Task: estimate the DFT (PBEsol) result for ordered Ge$_{2.5}$Si$_{1.5}$C (R3m) (under biaxial strain of -1.5% in the (0001) plane).
Answer: perpendicular strain ε$_⊥$ along the (0001) normal 0.799 %

Q: What does DFT-LDA give for ordered ZnS$_{0.5}$Se$_{0.5}$ (P3m1) (under biaxial strain of +1.5% in the (0001) plane)?
A: The perpendicular strain ε$_⊥$ along the (0001) normal is -0.921 %.

Task: estimate the DFT (PBE) result for Cs6OBr4 (R-3c) (+1.6% biaxial strain in the (0001) plane).
Answer: perpendicular strain ε$_⊥$ along the (0001) normal -0.794 %

Q: What does DFT (PBE) give for Ga2NP (P3m1) (+3% biaxial strain in the (0001) plane)?
A: The perpendicular strain ε$_⊥$ along the (0001) normal is -1.230 %.

Q: What does DFT (PBE) give for CrCuAsI (R3m) (under biaxial strain of +1% in the (0001) plane)?
A: The perpendicular strain ε$_⊥$ along the (0001) normal is -1.082 %.

Task: estimate the DFT (PBEsol) result for PdGeO2 (R-3m) (+2.4% biaxial strain in the (0001) plane).
Answer: perpendicular strain ε$_⊥$ along the (0001) normal -1.802 %

Task: estimate the DFT (PBE) result for SnZn$_2$GeO$_6$ (R3) (under biaxial strain of +1% in the (0001) plane).
Answer: perpendicular strain ε$_⊥$ along the (0001) normal -0.820 %

Q: What does DFT (PBE) give for LaBiFe2O6 (R3) (-1% biaxial strain in the (0001) plane)?
A: The perpendicular strain ε$_⊥$ along the (0001) normal is 0.883 %.